Calculated properties

With HISS, we obtain for oxygen interstitial defect in amorphous In-Ga-Zn oxide of metal composition In:Ga:Zn = 5:1:3 (at a site where it rests at charge 0 as a peroxide ion, with O bonded to Ga at 1.92 Å, In at 2.46 Å, In at 2.61 Å, and O bonded to Zn at 2.11 Å, In at 2.15 Å, Fermi level at the conduction band minimum, against ½O2) (remark: a learned potential made the glass; not checked against measurements, and a related check on crystals missed; a single hole may be bound too weakly; one site in one model) a ΔE_f (charge -1) of -0.21 eV.
With rev-vdW-DF2, we obtain for CH₃C(CH)CH₂(ads) on nitrogen-terminated ε-TaN(10-11) (remark: this method missed its lab check) a formation energy referenced to gas-phase CH₄ and H₂ of 1.97 eV.
With HSE06, we obtain for interstitial molecular N₂ in amorphous indium zinc oxide (In:Zn = 1:1) (at a site beside a void where it rests at charge 0 as an N2 molecule, with N bonded to Zn at 2.37 Å, and N bonded to Zn at 2.17 Å, Zn at 2.36 Å, Fermi level at the conduction band minimum, against N2 gas) (remark: a learned potential made the glass; not checked against measurements; without dispersion; one site in one model) a ΔE_f (charge 0) of 2.67 eV.
Calculations on the CH₃C(CH₃)NC(CH₃)N adsorbate on the Co/Si-terminated CoSi(100) facet with r²SCAN+rVV10//rev-vdW-DF2 (remark: the same calculation in rev-vdW-DF2 missed its lab check; the energy of spin polarization is rev-vdW-DF2's; the slab's lower magnetic state isn't used) yield an E_form (ref. CH₄(g), NH₃(g), H₂(g)) of 4.83 eV.
Calculations on the cyclo[CCHCH(O)CHCH] surface species on molybdenum (321) with RPBE//rev-vdW-DF2 (remark: the same calculation in rev-vdW-DF2 missed its lab check) yield an E_form (ref. H₂O(g), CH₄(g), H₂(g)) of 6.19 eV.
With RPBE//rev-vdW-DF2, we obtain for adsorbed CH₃N(CH)NH on Pt(111) (remark: the same calculation in rev-vdW-DF2 missed its lab check) an E_form (ref. CH₄(g), NH₃(g), H₂(g)) of 4.55 eV.
With rev-vdW-DF2, we obtain for the Al(CH₃CH(CH₂)CH₃)Cl adspecies on (110)-oriented RhAl ending in a mixed Al/Rh layer (remark: this method missed its lab check) a ΔE_f [Al(s), CH₄(g), HCl(g), H₂(g) reference] of -0.39 eV.
Calculations on oxygen vacancy near the a-HfO₂/a-InGaZnO₄ interface (0.8 Å into the amorphous HfO2 from interface 1, at a site bonded to 1 Ga + 2 Hf + 1 Zn, Fermi level at the VBM of amorphous InGaZnO4, against O2 molecules) with r2SCAN (remark: one site in one model; includes a wider rearrangement of the stack; not converged with the cell's size; not checked against measurements) yield a ΔE_f, charge state 0 of 4.30 eV.
With HSE06 (relaxed in HSE06), we obtain for fluorine interstitial defect in amorphous In-Ga-Zn oxide of metal composition In:Ga:Zn = 3:1:2 (at a site where it rests at charge -1 as a fluoride ion, with F bonded to Zn at 2.02 Å, Zn at 2.07 Å, In at 2.31 Å, Fermi level at the conduction band minimum, against ½F2) (remark: a learned potential made the glass; not checked against measurements; one site in one model) a ΔE_f (charge -1) of -2.94 eV.
Calculations on atomic P adsorbed on Ru/Si-terminated CsCl-type RuSi(110) with optB88-vdW//rev-vdW-DF2 (remark: the same calculation in rev-vdW-DF2 missed its lab check) yield a formation energy referenced to gas-phase PH₃ and H₂ of -0.76 eV.
Calculations on interstitial molecular N₂ in amorphous indium gallium oxide (In:Ga = 3:1) (at a site beside a void where it rests at charge 0 as an N2 molecule, with N bonded to no metal, and N bonded to In at 2.51 Å, Fermi level at the conduction band minimum, against N2 gas) with DD-PBE0 (remark: a learned potential made the glass; not checked against measurements; without dispersion; one site in one model) yield a ΔE_f (charge 0) of 1.39 eV.
With rev-vdW-DF2, we obtain for the Ti(NH₂)Cl₂ adsorbate on the N/Ti-terminated TiN(100) facet (remark: this method missed its lab check) a ΔE_f [Ti(s), HCl(g), NH₃(g), H₂(g) reference] of -5.26 eV.
Calculations on interstitial Cl in amorphous InGaZnO4 of low density (5.24 g/cm³) (at a site where it rests at charge -1 as a chloride ion, with Cl bonded to Zn at 2.41 Å, In at 2.63 Å, Fermi level at the conduction band minimum, against ½Cl2) with HISS (remark: a learned potential made the glass; not checked against measurements; one site in one model) yield a ΔE_f (charge -1) of -1.65 eV.
Calculations on substitutional F at the O site in a-InGaZnO with In:Ga:Zn = 5:1:6 (at an O site originally bonded to Zn at 1.94 Å, Zn at 1.97 Å, Zn at 2.03 Å, In at 2.10 Å, Fermi level at the conduction band minimum, against ½F2 and ½O2) with r2SCAN (remark: a learned potential made the glass; not checked against measurements; one site in one model) yield a ΔE_f (charge +1) of -1.73 eV.
Calculations on SiH₂Cl on δ-Ni₂Si(100), Ni-terminated, in the b < a < c axis setting with r²SCAN+rVV10//rev-vdW-DF2 (remark: the same calculation in rev-vdW-DF2 missed its lab check) yield an E_form (ref. SiH₄(g), HCl(g), H₂(g)) of -3.06 eV.
Calculations on CH₂C(CH)N/θ-CuAl₂(001) (Al-terminated) with rev-vdW-DF2 (remark: this method missed its lab check; the surface itself rearranges) yield an E_form (ref. CH₄(g), NH₃(g), H₂(g)) of 2.90 eV.